Simulation summary

When the digallium pentatelluride (100) surface [I4/m] is calculated with r2SCAN, the r2SCAN molecular adsorption energy of CH4 is -0.09 eV. When the Nd3ZnN (010) surface [Pnma] is calculated with the study of a molecule's splitting in DFT (r²SCAN, on a path from the gas that only a learned potential relaxed) (remark: on the Nd side of (010)), the H2 dissociation barrier starting from the gas-phase molecule at the r2SCAN level is 0 eV.